At the DFT-r2SCAN level, neutral V_Pd (site 2 of 3) in ordered LaPd₂In₀.₅Al₁.₅ (space group C222) (30-atom supercell) shows an average outward relaxation of the first-neighbor shell around the defect of -0.246 Å and a largest displacement magnitude among host-lattice atoms of 0.261 Å.

At the rev-vdW-DF2 level, TiPtS₂Te₂ (space group P1) (remark: doubtful: it relaxed to a cell whose proportions differ from the given one's by over 8%) shows a DOS within ~0.4 eV of EF of 0.292 states/eV per atom.

At the r2SCAN+D3(BJ) level, NaH₃Si₂O₆ (space group Fdd2) (remark: doubtful: it includes the strain energy of another functional's geometry) shows an enthalpy of formation of -2.20 eV per atom.

At the r2SCAN+rVV10 level, neutral Vac_S (site 3 of 4) in VMo₂TaS₈ (space group Imm2) (vs. pure elements, 24 atoms/cell) (remark: doubtful: it includes the strain energy of another functional's geometry) shows a formation energy of 3.50 eV.

At the DFT-HSE06 level, Cd_Cr in A15 Cr₃Si (1 out of 24) shows a DOS within ~0.4 eV of EF of 0.496 states/eV per atom.

At the r2SCAN+rVV10 level, Zn_Ga in LaCo₃Ga₂ (space group P6/mmm) (1 out of 12) shows a DOS within ~0.4 eV of EF of 0.694 states/eV per atom, a spin polarisation in the vicinity of the Fermi level of -39.84 %, a total spin moment ms of the cell of 18.74 Bohr magnetons and a largest on-site spin moment of 1.739 Bohr magnetons.

According to DFT-r2SCAN, a (11-20) film of Ca2LaAg2Ge2 (about 11 Å thick (on the ordered crystal's own axes)) has an E_vac − EF of 3.25 eV.

According to DFT-HSE06, the (001) surface of Pb2SeO4F2 (space group C2/c) (8.3 Å film) has a specific surface energy of 0.23 J/m2.

At the r2SCAN-L level, Pd2NiAu (space group P4/mmm) (remark: doubtful: the average over energy may be far from the value at the Fermi level itself, and can even change the other way) shows a spin polarisation in the vicinity of the Fermi level of -55.31 %.

According to DFT-r2SCAN, a vanadium dopant on a Ti site (site 1 of 2) in hexagonal BaTiO₃ (space group P6₃/mmc) (1 out of 6) has a lattice constant a of 5.719 Å, a c lattice constant of 13.89 Å and a change in average atomic volume of -0.723 %.

According to rVV10, Sn₂HfSiO₆ (space group R3) has a V/N of 15.6 Å³/atom.

At the HISS level, a (111)-oriented Li₂PtH₆ surface (space group Fm-3m) (7.6 Å thick film) shows a calculated band gap of 4.94 eV.